Computed values

Mg6CuGa2 (space group P-62m) | SevenNet-l3i5 (machine-learned potential) | energy of formation: -0.12 eV/atom
MoFeIrGe (space group #216) | rSCAN (remark: not the ground state) | volume: 13.9 Å³/atom
CoTi$_3$Cu$_4$ (space group #99) | DFT-HSE06 | density of states within about 0.2 eV of the Fermi level: 0.499 states/eV per atom
MgIr2CoC (space group P4/mmm) | rev-vdW-DF2 | energy of formation: -0.06 eV/atom
MoCr$_2$Ge (space group #40) | DFT-PBEsol | energy of formation: -0.14 eV/atom
Co$_2$NiRuAl$_4$ (space group #25) | DFT (LDA) (remark: doubtful: it includes the strain energy of another functional's geometry) | energy of formation: -0.69 eV/atom
YSc$_3$Sb$_3$Te (space group #74) | DFT-PBEsol | volume: 25.6 Å³/atom
C$_{28}$H$_{24}$N$_2$O$_4$S$_4$ (space group #2), at 2 GPa | r²SCAN+D3(BJ) (remark: doubtful) | hole mass (harmonic mean over directions): 8.057 m_e
Fe$_2$Mn$_3$Pt (space group #164), -3.6% biaxial strain parallel to (0001) | DFT-PBEsol (remark: doubtful) | energy relative to the unstrained cell: 50.32 meV/atom
ZnMnO$_2$F$_2$ (space group #65) | DFT (LDA) | calculated band gap: 0.00 eV
Hf6AlGaN2 (space group Amm2) | DFT-r2SCAN | lattice constant a: 8.754 Å | lattice constant b: 3.316 Å | lattice constant c: 11.29 Å | density: 12.12 g/cm³ | mean distance to the nearest neighbour: 2.351 Å | shortest distance from Hf to its first shell of neighbours: 2.233 Å
HfSiO$_4$ (space group #65), +2.4% biaxial strain parallel to (010) | DFT-PBEsol | hole mass (harmonic mean over directions): 1.632 m_e | mean in-plane stress, positive in tension: 16.46 GPa